Calculated properties

Crystal & Space group & Case & Functional & Result \\
\hline
Nb2V2C3 & C2/m & - & r²SCAN & vibrational free energy at 50 K 76 meV per atom; vibrational free energy at 100 K 75 meV per atom; vibrational free energy at 200 K 68 meV per atom; vibrational free energy at 298 K 55 meV per atom; vibrational free energy at 600 K -20 meV per atom; vibrational free energy at 1000 K -173 meV per atom \\
BaLaAgSe2S & Cmcm & at 300 K & r²SCAN+rVV10 & frequency at 50% cumulative lattice thermal conductivity 39 1/cm; frequency at 90% cumulative lattice thermal conductivity 106 1/cm \\
Sr2ZnBiSb & Cmc2_1 & at T = 600 K & r²SCAN+rVV10 & phonon thermal conductivity 0.63 W/(m·K); monoisotopic lattice thermal conductivity 0.63 W/(m·K); κph with boundary scattering for 100 nm grains 0.55 W/(m·K); lattice component of thermal diffusivity 0.49 mm²/s; constant-volume heat capacity 1.27 MJ/(m³ K); specific-heat-weighted anharmonic phonon linewidth in percent of frequency 6.7 \\
AgCdAlTe3 & Cm & - & r²SCAN and r²SCAN+rVV10 & optical dielectric constant 7.70; ionic dielectric constant 2.37; refraction index 2.78; double refraction 0.037; reflectance in the transparent region below the gap 0.221; electronic contribution to the polarizability 31.4 Å³ per formula unit \\